Computed values

PBE+U run on Cu₂OSe in P6̄m2 finished: cell volume per atom = 13 Å^3/atom
GFN1-xTB (tight binding) run on ordered Si₀.₅Ge₀.₅ in Pmna, biaxially strained by -3% in the (001) plane finished: E(ε) − E(0) = 16.98 meV/atom, average in-plane normal stress (+ tensile, − compressive) = -4.051 GPa
PBE run on HfZr₂Se₆ in P3̄m1 (remark: doubtful: it includes the strain energy of another functional's geometry) finished: heat of formation = -1.0 eV per atom
HSE06 run on ordered GaSe₀.₅S₀.₅ in P6̄m2 finished: calculated E_gap = 1.9 eV
RPBE run on PbZnS2 in R-3m (remark: doubtful: the gap is so narrow that the bands may be inverted) finished: hole eff. mass (directional harmonic avg.) = 0.324 mₑ
PBE run on LaNi₄C in P6/mmm finished: cell parameter a = 5.131 Å, c lattice constant = 6.788 Å
MS2 run on WTiSSe3 in P3m1 (remark: doubtful: it includes the strain energy of another functional's geometry) finished: heat of formation = -0.8 eV per atom
PET-MAD-S 1.6 (machine-learned potential) run on Li₄AgI₅ in I4/mmm (remark: without LO-TO splitting) finished: ω_max(Γ) = 244 cm⁻¹
PBE run on In₆GaAlN₈ in Pm, 3 GPa finished: cell volume per atom = 15 Å^3/atom
PBEsol run on AuFeO2 in C2/m finished: mean density of states in a window of roughly ±0.4 eV centred on EF = 0.736 states/eV per atom, highest spin moment of any atom = 3.334 Bohr magnetons
HSE06@PBE run on Al₄TeSe₂S in P3, +2% (0001) biaxial strain, out-of-plane dimension fixed finished: calculated Eg (direct) = 1.894 eV
PBE run on CoNi₂Al in R3m (remark: doubtful) finished: net magnetic moment μ = 0.5 μ_B/atom